{"formula": "trigonal W2NbCrN4", "sg": "P3m1, trigonal", "case": "(0001)-plane biaxial strain: +1%", "xc": "r²SCAN", "density of states within about 0.4 eV of the Fermi level [states/eV per atom]": 0.484, "energy relative to the unstrained cell [meV/atom]": 4.539, "mean in-plane stress, positive in tension [GPa]": 7.132}